First-principles data

Task: estimate the rev-vdW-DF2 result for orthorhombic mercuric oxide (-2.4% uniaxial strain along [010]).
Answer: absorption edge at α = 10 μm⁻¹ 2.425 eV, optical reflectance for 589 nm light 24.14 %, n at 589 nm 2.907, k at 589 nm 0.253, n at 193 nm 2.006 and k at 193 nm 1.252
Measurements on unstrained HgO (yellow, Pnma) find a refractive index of 2.37.

Task: estimate the PET-OMAD-S (machine-learned potential) result for cubic Au-Zn-Cu compound Au12Zn3Cu (No. 229) (+2.4% biaxial strain in the (001) plane, other dimensions held).
Answer: elastic strain energy 17.00 meV/atom and average in-plane stress (tensile positive) 6.647 GPa

Task: estimate the r2SCAN result for monoclinic Cd3Hg2Se3TeS (No. 8).
Answer: calculated direct band gap 0.213 eV

Q: What does HSE06 give for rhombohedral In6AlP3As4 (No. 160) (at 3 GPa)?
A: The electronic density of states near the Fermi level (within about 0.4 eV) is 0.319 states/eV per atom.

Q: What does PET-OMat-S (machine-learned potential) give for orthorhombic Cu3MnSe2S2 (No. 35)?
A: The heat of formation is -0.34 eV per atom.

Q: What does PBEsol give for hexagonal silver carbide Ag3C (No. 182)?
A: The volume is 14.9 Å³/atom.

Task: estimate the PBEsol result for FeSe (R-3m).
Answer: density 7.243 g/cm3, mean nearest-neighbor separation 2.514 Å, lattice parameter a 3.294 Å, cell length c 9.867 Å and avg. NN distance at the Fe site (6 neighbors) 2.514 Å
Experimentally, FeSe (P4/nmm) has a density of 6.7 g/cm³ (300 K).

Task: estimate the MS0 result for tetragonal lead manganese molybdenum oxide Pb2MnMoO6 (No. 87) (remark: doubtful).
Answer: total magnetic moment per atom 0.32 μB/atom

Task: estimate the r2SCAN result for tetragonal Pt-Cu compound Pt3Cu5 (No. 99).
Answer: electronic density of states near the Fermi level (within about 0.2 eV) 0.494 states/eV per atom

Task: estimate the PBEsol result for orthorhombic Ti-Nb-Mo compound TiNb2Mo3 (No. 65).
Answer: volume 16.0 Å³/atom

Q: What does MACE-MPA-0+D3(BJ) (machine-learned potential) give for monoclinic magnesium cadmium zinc oxide Mg2CdZnO4 (No. 6) (+1.6% uniaxial strain along [100])?
A: The volume is 13.0 Å³/atom.

Task: estimate the r2SCAN+SOC result for Ba2ScBiN6 (P4/mmm).
Answer: electronic density of states near the Fermi level (within about 0.2 eV) 1.049 states/eV per atom